DFT results

We ran r2SCAN+rVV10 on the etch step (*Si)Si(OH)3 + H2O(g) → *SiH + Si(OH)4(g) (H2O breaking the last Si-Si back bond; once the site has reacted with 2 H2O) on Si(111) surface with each topmost Si atom bonded to one H atom (simulation box with 1.15 nm² in-plane area) (remark: may include the relief of strain in an etched pit) and found that its length of the new Si-H bond in the product is 1.47 Å.